First-principles data

TiNb2VN4 (Pmm2) by mBEEF → mean atomic volume 9.8 A^3/atom
W-Ni compound WNi2 (Immm, No. 71) by HSE06 hybrid DFT → mean atomic volume 12.0 A^3/atom
Ta-Nb compound Ta3Nb4 (I4/mmm, No. 139) by HISS+SOC → mean atomic volume 18.0 A^3/atom
CaAg5In (I-4m2) by r2SCAN meta-GGA → electrical resistivity at 300 K 16.3 μΩ cm
BaO2 (C2/m), on the lattice of SrO2 by HSE06+BSE → BSE refractive index at 589 nm 1.957; vs measured: unstrained BaO2 (I4/mmm): refractive index = 1.775 (at 589 nm, middle principal value)
Ta-W compound Ta4W (R-3m, No. 166) by rev-vdW-DF2 → density of states within about 0.2 eV of the Fermi energy 1.089 states/eV per atom
Au2ZnGeTe2Se2 (P1) by vdW-DF-C09 → directional harmonic mean hole mass ⟨1/m_h*⟩⁻¹ 0.354 m_0
Hf-Pd-Al compound Hf2PdAl3 (R-3m, No. 166) by GGA-PBEsol → mean atomic volume 16.7 A^3/atom
H2SeCl (P1, No. 1), P = 8 GPa by rVV10 → softest optical mode frequency at q = 0 (negative if unstable) 16.40 cm-1
V-Mn compound V2Mn (I4/mmm, No. 139), under biaxial strain of -1% in the (110) plane by HISS (remark: without LO-TO splitting) → ω_max(Γ) 429 cm-1
zirconium niobium nitride Zr3NbN4 (Pmm2, No. 25) by AM05 → mean atomic volume 11.4 A^3/atom
Fe-Mn compound FeMn4 (I4/m, No. 87), P = 8 GPa by HSE06 hybrid DFT (remark: doubtful: the run may have ended in a false, metastable or unconverged electronic or spin state) → calculated band gap 0.00 eV